Calculations on wurtzite-phase CdSe (P6_3mc) with an In concentration of 2.4×10²⁰ cm⁻³ (1.39% of the Cd sites) (neutral dopants periodically arranged on sites of 3m symmetry, undoped lattice constants from r2SCAN+rVV10) with r2SCAN (remark: not checked against measurements) yield a ⟨d_NN⟩ around In of 2.616 Å, a shortest nearest-neighbour bond length at the indium atom of 2.615 Å, a longest bond length around In of 2.619 Å, a shift of In away from its nominal lattice site of 0.00 Å and a ⟨d_NN⟩ of the replaced atom in the pure host of 2.642 Å.